Simulation summary

According to RPBE, chlorine substituted for nickel at the (101) twin boundary in MnP-structured NiSi (number of solute atoms per unit GB area = 0.99 nm⁻²) (remark: not checked against measurements; a lower structure may exist) has an E_seg at the most stable site vs. the same site type in bulk NiSi (negative if bound) of -2.42 eV.
At the optB88-vdW//rev-vdW-DF2 level, the CH₂CCH₂/Mo(111) adsorption system (remark: the same calculation in rev-vdW-DF2 missed its lab check) shows an energy of adsorption (negative = exothermic) of -2.56 eV and a ΔE_f [CH₄(g)/H₂(g) reference] of 2.09 eV.
According to PBEsol on HSE06 geometries, Mg incorporated on the In sublattice (MgIn) in cubic In₂O₃ (charge 0, spin 1/2, on the In site with 6 O at a mean 2.19 Å, about C2 symmetry, nucleus: Mg with 6 O at 2.09 to 2.17 Å, part of the defect, 2.09 Å from the atom with the most spin) (remark: a lower, rearranged state exists) has a ∫(ρ↑ − ρ↓) dV over the atom's Voronoi cell of -0.005 electrons.
According to r2SCAN meta-GGA, heavily Al-doped Si₃Ge (P-4m2) with 2.08% substitution on the Si sublattice (7.5×10²⁰ cm⁻³) (ordered alloy, periodic array of neutral dopants, site beside 2 Si and 2 Ge, at the undoped r2SCAN lattice, site symmetry mm2, no spin-orbit coupling) (remark: not checked against measurements; another form is close in energy, and other methods may prefer it) has a doped-to-undoped band velocity ratio at the Fermi surface, corrected for supercell band folding of 0.98, a Bloch character of the unfolded band at the Fermi energy of 91 %, a fraction of the band's weight on aluminum at the Fermi surface of 3.0 % and a Fermi-surface band character from the original atom on the dopant site, before substitution of 1.4 %.
At the r2SCAN+rVV10 on rescaled rev-vdW-DF2 geometries level, iodine incorporated at one Si lattice site 4.5 Å beneath the IrSi(011) surface (Si-terminated) (crystal axes b, a, c in order of increasing length) (remark: the same calculation in rev-vdW-DF2 missed its lab check on pure metals; a whole plane shifted sideways, so it may depend on the slab's size) shows a ΔE for host + HI(g) → host with I replacing one Si + ½ H₂(g) + Si(s) of 3.63 eV.
At the PBE0-D3(BJ)//ωB97X-D3(BJ) level, the gas-phase dissociative electron attachment e⁻ + AlMe(NCO) → Al(NCO) + CH3⁻ (remark: not checked against measurements) shows a 0 K thermochemical threshold energy of 1.70 eV.
At the r2SCAN+rVV10 level, HfO₂ (polar orthorhombic Pca2₁) doped with Sc on 6.25% of the cation sublattice and charge-balanced by vacancies on 1.56% of O sites ((001) thin film, in-plane biaxial strain -3%, one Hf₃₀Sc₂O₆₃ quasirandom supercell, homogeneous ferroelectric switching along the polar/spacer layer-exchange path) (remark: this method missed its lab check; real films switch at far lower fields) shows an E_c (intrinsic, max. path slope, forward) of 16.3 MV/cm and an intrinsic coercive field from the maximum slope of the switching path, backward of 15.6 MV/cm.
According to scalar-relativistic ωB97M-V, an isolated neutral Mg–Te atom pair (pair energy minus the sum of the isolated-atom energies, lowest state found) (remark: not checked against measurements) has a pair potential V(r) at r = 2 Å of 0.576 eV, a pair potential V(r) at r = 2.2 Å of -0.829 eV and a pair potential V(r) at r = 2.4 Å of -1.242 eV.
At the r2SCAN+rVV10 level, Zn and Zr co-doped wurtzite AlN (16.7% and 16.7% of cation sites, respectively) (fully relaxed, single Al₃₂Zn₈Zr₈N₄₈ SQS) shows a N effective coordination number of 3.8 and an average bond length of N of 1.938 angstrom.
According to ωB97M-V//ωB97X-D3(BJ), gaseous AlF2 (name: aluminium difluoride) has a proportion of Al 3s character in the extra electron's orbital in the optimised anion structure of 64 %, a proportion of Al 3p character in the extra electron's orbital in the optimised anion structure of 16 %, a proportion of F 2p character in the extra electron's orbital in the optimised anion structure of 11 %, an added-electron orbital character not attributable to occupied free-atom shells (geometry-optimized anion) of 8 % and a root-mean-square orbital radius r_rms of the excess electron (relaxed anion) of 1.9 angstrom.
At the r2SCAN meta-GGA level, an O vacancy in amorphous In-Ga-Zn oxide (In:Ga:Zn = 10:1:1) (177-atom sample no. 6) (remark: a learned potential made the glass; not checked against measurements) shows a site-averaged energy over all O sites above the lowest-energy form found, q = +2, locally relaxed of 1.42 eV and a standard deviation of the site-resolved energy over all O sites for q = +2, each only locally relaxed of 0.65 eV.
At the rev-vdW-DF2 level, SiH₃F(a) → SiH₃(a) + F(a) on the W(110) facet (remark: it probably has a faster way to split) shows a F–Si distance in the transition state, breaking bond of 2.23 angstrom, an absolute value of the transition-state imaginary frequency, frozen slab of 213 cm⁻¹, a net Bader charge of the adsorbate at the transition state of -0.97 e and a ZPE(TS) − ZPE(reactant state) of -0.01 eV.
At the r2SCAN meta-GGA level, a Ga atom (bonded to 5 O; to 6 O without the defect; 2.17 Å from the defect) at an O vacancy (charge +2; the missing O was bonded to 3 Ga; nearest metals Ga at 1.7 Å, Ga at 2.1 Å, Ga at 2.2 Å, Ga at 2.4 Å and Ga at 3.2 Å) in indium gallium oxide (amorphous, 1 In per 5 Ga) (remark: not checked against measurements; a learned potential made the glass; without the cell's charged background, about 0.2 eV higher per unit of positive charge; with the core hole its sign may differ) shows a Ga 1s XPS binding energy shift (initial-state approximation) referenced to the mean of all Ga sites in the defect-free film of -0.24 eV and a Ga 1s BE shift (initial state only, same atom, defective minus pristine) of 0.16 eV.
At the ωB97M-V/SMD//B3LYP-D4 level, the second transition state in the aqueous cleavage of the Zr-O bond of Zr(OH)3-OZr(OH)3 (a cluster model of ZrO2) by H2O2 (keeping its O-O bond) (3 further explicit waters, etchant at 1 mol/L, a path on which the metal first binds the new group; at this point: H transfer) shows a Wiberg bond order (WBO) of the zirconium–oxygen bond to the leaving group of 1.01, an IAO-derived charge of the zirconium center of 1.76 e and a leaving O atom charge (IAO) of -0.84 e.
At the HSE06 ΔSCF on r2SCAN+rVV10 geometries level, a Cl atom (bonded to Si; accepting an H bond from N; one of 2 alike) of intact adsorbed SiCl4 on β-Si₃N₄(0001) surface with 6.0 NH₂ and 6.0 NH groups per nm² (adsorbed at a surface density of 0.67 × 10¹⁴ per cm²) (remark: its lab check passed, but had no case like this) shows a Cl 2p3/2 core-electron binding energy (CEBE) from the adsorbate-free substrate's vacuum level on a scale anchored to one measured line of 202.63 eV.
According to HSE06 on r2SCAN geometries, an O atom (bonded to 2 Ga and 1 Zn; 2.84 Å from the defect) at an O vacancy (charge 0; the missing O was bonded to 1 In, 2 Ga and 1 Zn; nearest metals In at 1.4 Å, Ga at 1.8 Å, Zn at 2.5 Å, Ga at 2.5 Å and Ga at 3.5 Å) in amorphous In-Ga-Zn oxide (In:Ga:Zn = 1:2:1) (remark: such values missed their lab check; a learned potential made the glass) has a ¹⁷O QCC (C_Q) of 5.51 MHz.
According to HSE06-D3(BJ)//r2SCAN+rVV10 with a ωB97M-V cluster correction, the reaction SiH2Cl2(g) → SiH2Cl* + Cl* (dissociative adsorption; SiH2Cl goes to the Ge atom and Cl to the Sn atom) at the two atoms of one dimer (bare Ge and bare Sn) on otherwise H-covered Ge(001) with a (2×1) reconstruction (in-plane supercell area 2.56 nm²) (remark: r2SCAN+rVV10 missed its lab check on barriers; a barrierless path may exist) has an activation energy from the adsorbed state of 0.76 eV, a TS energy vs. separated reactants of 0.15 eV, an activation energy for the back reaction of 1.71 eV and an overall activation energy, largest rise from any state to a later one of 0.76 eV.
At the HSE06 hybrid DFT level, H_i near the SiO₂/Si₀.₇₅Ge₀.₂₅(001) interface, Si₀.₇₅Ge₀.₂₅ coherently strained to Si (6.8 Å inside Si₀.₇₅Ge₀.₂₅ from interface 2, neighbours 1 Ge + 1 Si (charge +1) and 1 Si (charge -1)) (remark: one site in one model; a metastable level; this method missed its lab check) shows a position of the vertical 0 → +1 level above the top of the valence band of Si₀.₇₅Ge₀.₂₅ of 0.59 eV, an E(q = +1, geometry of q = 0) − E(q = +1, relaxed geometry) of 0.06 eV and an offset ΔQ of the potential energy minima in the configuration coordinate diagram, +1/0 of 1.2 amu^½ Å.
At the DFT-LDA level, orthorhombic antipolar Hf₀.₅Zr₀.₅O₂ (space group No. 61, Pbca) containing lanthanum on 6.25% and tantalum on 6.25% of its cation sites (fully relaxed, single Hf₁₄Zr₁₄La₂Ta₂O₆₄ SQS) (remark: not checked against measurements) shows a shortest edge length of the pseudo-cubic unit cell of 5.006 angstrom, an intermediate pseudocubic lattice parameter of 5.051 angstrom and a maximum pseudocubic lattice parameter of 5.208 angstrom.
At the scalar-relativistic PBE0 level, an isolated neutral P–Ni atom pair (lowest state identified, atoms colliding head-on, vs. initial relative kinetic energy) (remark: not checked against measurements) shows a r_min at 1000 eV of 0.4656 angstrom and a r_min at 3000 eV of 0.3116 angstrom.
At the DFT-LDA level, rutile TiO₂ ((100) film strained 25% of the way to the lattice of WO2, space group Pnnm) (remark: not checked against measurements) shows a calculated VBM–CBM gap of 1.9 eV.
At the PBE0-D3(BJ) level, the gas-phase reaction Fe(cod)(CO)3 → Fe(CO)3 + cod (cod: 1,5-cyclooctadiene) (remark: not checked against measurements) shows an enthalpy of bond dissociation at 298 K of 186.6 kJ mol⁻¹ and a reaction entropy at 298 K and 1 bar of 228 J/(mol K).
According to DD-r2SCAN, a Zn vacancy (VZn) in wurtzite ZnO (P6₃mc) (total spin moment of 1 μB in the -1 charge state and 0 μB in the -2 charge state) (remark: such values missed their lab check) has a vertical transition energy for radiative electron capture, initial charge state -1 of 0.76 eV, a vertical absorption energy for exciting an electron from the defect at charge -2 to the conduction band of 2.49 eV, a classical (Franck-Condon) emission energy for radiative hole capture at charge -2 of 0.86 eV and a vertical optical transition energy for hole ionization at q = -1 of 2.59 eV.
According to r2SCAN with HSE06 band edges, Cl incorporated on the O sublattice (ClO) in α-Ga₂O₃ (R-3c) (remark: this method missed its lab check) has an upper limit of the stable charge-state range of 1 e and a lowest stable net charge of 0.00 e.
At the transition-state theory on r2SCAN-D4//PBE0-D3(BJ) level, the gas-phase reaction WO2HBr → WO2 + HBr (remark: not checked against measurements; the saddle lies below the separated products) shows a log10 of the high-pressure-limit rate constant in s⁻¹ at 200 °C of -25.5, a log10 of the high-pressure-limit rate constant in s⁻¹ at 300 °C of -18.2 and a log10 of the high-pressure-limit rate constant in s⁻¹ at 400 °C of -13.0.
According to DFT-LDA, layered hexagonal Al₀.₇₅Sc₀.₂₅N (layers constrained to be planar) co-doped with 2.08% Mg on the cation sublattice and 2.08% O on the anion sublattice (fully relaxed, single Al₃₅Sc₁₂MgN₄₇O SQS) (remark: not checked against measurements) has a unit-cell dimension a of 3.378 angstrom and a c-axis lattice constant of 4.203 angstrom.
According to HSE06 hybrid DFT, the (112)[1-10] symmetric tilt grain boundary in rutile SnO2 (remark: not checked against measurements) has a work of separation of 2.81 J/m^2.
At the DFT (PBEsol) level, perovskite SrTiO3 with 1 Si for Ti in 8 formula units (stress-free, space group R-3, pseudocubic axes a ≤ b ≤ c) (remark: the same calculation in PBEsol on the r2SCAN+rVV10 structure missed its lab check) shows a clamped-ion permittivity ε_∞,a of 6.05, a relative permittivity at optical frequencies for E ∥ b of 6.05 and an ε_∞ (E ∥ c) of 6.05.
At the HSE06 ΔSCF on r2SCAN geometries level, an O atom (of a hydroxyl; neighbours Ga at 1.89 Å (which has 4 O), Zn at 2.02 Å (4 O); H at 0.966 Å; 0.97 Å from the defect) at an O vacancy holding two H (charge +2; as one H on metal and a hydroxyl; the missing O was bonded to 2 In and 1 Zn; nearest metals In at 2.0 Å, Zn at 2.5 Å, Zn at 2.8 Å, Zn at 3.7 Å and Ga at 4.0 Å) in amorphous InGaZnO4 of low density (4.75 g/cm³) (remark: a learned potential made the glass; includes a lasting rearrangement of the glass; without the cell's charged background, about 0.2 eV higher per unit of positive charge) shows an O 1s core-level shift (CLS) from the mean O binding energy in the pristine film of 1.94 eV.
According to RPBE//rev-vdW-DF2, the reaction Si(CH3)3(N(C(CH3)(NCH(CH3)2))(CH(CH3)2))* → Si(CH3)2(N(C(CH3)(NCH(CH3)2))(CH(CH3)2))* + CH3* on Cu(111) (remark: the surface itself rearranges; the reactant is unbound in this method, so this means little) has an activation barrier relative to the adsorbed reactant of 2.82 eV.
According to HISS, a near-interface Ge dangling bond backed by three Ge, GeO₂ on Ge(001) (0.9 Å into the Ge from interface 1, total charge +1, reaction: Ge-H + H on an anion → bare Ge + H2) (remark: one path at one site in one model; a doubtful saddle; no saddle lies above both ends; not checked against measurements) has a ΔE_TS relative to a lone neutral dangling bond, H₂ gas and a hole at E_v of Ge of 0.31 eV.
At the r2SCAN with HSE06 band edges level, B on Hf's site in HfZrO4 (P-1) (an ordered alloy) (remark: this method missed its lab check) shows an upper limit of the stable charge-state range of 3 e and a lowest stable net charge of -1 e.